{"formula": "FeSn2 (iron distannide)", "sg": "#123", "xc": "DFT (PBE)", "remark": "without LO-TO splitting", "ω_max(Γ) [cm⁻¹]": 180}